[ReO₃(HO₂)(H₂O₂)(H₂O)] in water, distorted octahedral, singlet, ligand bound by 1 O and 1 OH, protonated at O ×2 and coordinated O; ligand, in any protonation state: peroxide | ωB97M-V/SMD//B3LYP-D4 with no outer waters | Wiberg bond order between rhenium and the coordinating oxygen of the ligand: 0.53 | Wiberg bond order from Re to the ligand's OH: 0.14 | minimum Re=O Wiberg bond order: 1.49 | WBI_max(Re=O): 1.57 | WBI for the Re–O_water bond: 0.22